Simulation summary

Compound, Symmetry, System, Functional, Remark, Surface formation energy [J/m^2]
Ta2NbAsP2, Amm2, "(010) surface, 19.9 Å film", vdW-DF3-opt1, doubtful: it includes the strain energy of another functional's geometry, 2.84
TiRu5Al4, P4/mmm, "(110) surface, 4.2 Å film", r2SCAN, -, 2.59
Zr2RhNi6, "C2/m, monoclinic", "(001) face, d_slab = 12.0 Å", PBEsol, -, 2.45
CsSnBi, "P6_3mc, hexagonal", "(10-10) face, d_slab = 4.0 Å", r2SCAN, -, 0.31
MgGa2GeN4, "I-42m, tetragonal", "(100) face, d_slab = 11.4 Å", PET-OMat-S (machine-learned potential), -, 2.85
Pb4CdSTe4, "R-3m, rhombohedral", "(11-20) face, d_slab = 4.4 Å", r2SCAN, -, 0.17
Ca3Ag2, "P4/mbm, tetragonal", "(100) face, d_slab = 16.0 Å", HSE06, doubtful: it includes the strain energy of another functional's geometry, 0.64
Rh2In2Sn, "P-3m1, trigonal", "(10-10) face, d_slab = 3.8 Å", PBEsol, -, 1.50
HgGeSb2, "I-42d, tetragonal", "(110) face, d_slab = 9.0 Å", r²SCAN+SOC, doubtful: it includes the strain energy of another functional's geometry, 0.42
Sc4ZrNi5, "P4/mmm, tetragonal", "(101) face, d_slab = 9.2 Å", HSE06, doubtful: it includes the strain energy of another functional's geometry, 1.80
Cs3H2F, "Immm, orthorhombic", "(001) face, d_slab = 19.6 Å", PET-MAD-S 1.6+D3(BJ) (machine-learned potential), -, 0.31
Fe3Ge, Fm-3m, "(110) surface, 8.0 Å film", PBEsol, -, 2.17